Simulation summary

pristine Ir(111), intact adsorbed N2H4, coverage 0.98 per nm²; r2SCAN on r2SCAN+rVV10 geometries; work function with the adsorbate 3.90 eV